Simulation summary

* a Ga dangling bond (backed by two As and one O) with Mg in place of the Ga near the interface of Al2O3 on Ga-terminated GaAs(001), 0.7 Å into the GaAs from interface 1, the upper cation-terminated (001) face of GaAs against Al2O3: r2SCAN meta-GGA (remark: one site in one model; one charge is only metastable; the defect moves or rebonds away from this site; the same calculation in HSE06 missed its lab check) thermodynamic charge transition level ε(+2/0) referenced to the GaAs valence band maximum -0.20 eV, thermodynamic charge transition level ε(+1/0) referenced to the GaAs valence band maximum -0.41 eV